Formula; Space group; Method; Result
monoclinic LaMg2Ni2; C2/m; r2SCAN meta-GGA; resistivity–mean free path product along the worst axis 18.6 ×10⁻¹⁶ Ω m²
orthorhombic LiCuFeO4; Imma; r2SCAN+U; "Cu quadrupolar coupling constant C_Q (absolute value) 88.1 MHz; highest-frequency Cu NQR line 44.4 MHz; V_zz at the Fe nucleus -4.23 ×10²¹ V/m²; EFG asymmetry parameter η at the Fe site 0.74"
rhombohedral Ca3VI8; R-3m; r2SCAN+U+rVV10; valence-band separation E_v1 − E_v2 within the VBM spin channel 0.00 eV
orthorhombic SrCa2SnH2; Cmcm; r2SCAN meta-GGA; "mean net atomic charge of Sr from Bader analysis 1.37 e; mean net atomic charge of Ca from Bader analysis 1.37 e; mean net atomic charge of Sn from Bader analysis -2.54 e; mean net atomic charge of H from Bader analysis -0.79 e"